First-principles data

Formula  Space group  Case  Functional  Result
orthorhombic Fe2PtPd  Cmmm, #65  on the lattice of Fe2PtNi  DFT (PBEsol)  mean nearest-neighbour distance 2.562 Å; ⟨d⟩ from the Pd site to its 12 NNs 2.585 Å
B2 RuAl  -  -4.5% uniaxial strain along [001], other dimensions held  DFT (PBEsol)  mean nearest-neighbour distance 2.539 Å; d_min(Ru–first shell) 2.539 Å; largest Ru–ligand distance in the first coordination shell 2.539 Å